With r2SCAN, we obtain for a neutral lattice vacancy (VAl) (site 2 of 2) in dhcp Al (supercell size: 48 atoms) a mean outward shift of the defect site's first shell of neighbours of -0.031 Å and a largest shift of a host atom of 0.037 Å. With PBE, we obtain for a neutral C vacancy (next to 3 Hf and 3 Ta) in TaNb2HfC3 (R3m) (28-atom cell) a mean outward shift of the defect site's first shell of neighbours of 0.054 Å and a largest shift of a host atom of 0.083 Å. Calculations on a neutral scandium monovacancy (VSc) in Fe4ScY (F-43m) (supercell size: 24 atoms) with PBEsol yield a mean outward shift of the defect site's first shell of neighbours of 0.004 Å and a largest shift of a host atom of 0.383 Å. Calculations on a neutral iron monovacancy (VFe) in awaruite (FeNi3) (supercell size: 32 atoms) with PBE yield a mean outward shift of the defect site's first shell of neighbours of -0.019 Å and a largest shift of a host atom of 0.019 Å.